Simulation summary

Crystal  Space group  Functional  R(450 nm) [%]  R(550 nm) [%]  R(633 nm) [%]  R(650 nm) [%]
AsP₂SSc₄  P2/m  DFT-r2SCAN  38  36  33  33
SrPdP2  Cmcm  DFT-r2SCAN  32  49  56  57
Ir₂Zr₅  C2/c  DFT-r2SCAN  46  53  56  56
Ag8Zn2In  C2/m  DFT-r2SCAN  67  74  86  87
cubic CTa  -  DFT-r2SCAN  31  61  68  70
In2BiTe  Cmcm  r2SCAN+rVV10  53  59  56  56
Y2NiAg  P21/m  DFT-r2SCAN  52  57  58  58
Mg₂Pt₂RhY₃Zn  Amm2  DFT-r2SCAN  46  45  61  62
HfZnZr₆  Pm-3  DFT-r2SCAN  58  64  64  64
Ag₃S₂  Fdd2  DFT-r2SCAN  21  23  34  34
Ca₂Ga₇Ge  P-4m2  DFT-r2SCAN  62  59  60  60
Cu₂GeSe₃  P31m  DFT-r2SCAN  30  32  27  29